clean ruthenium (0001) surface, reaction NH3 → NH2* + H*, in-plane cell area 1.01 nm² by r2SCAN+rVV10 → Bader charge of the reacting Ru atom at the transition state 0.10 e, Bader charge of the reacting N atom at the transition state -1.05 e, Bader charge of the reacting H atom at the transition state 0.12 e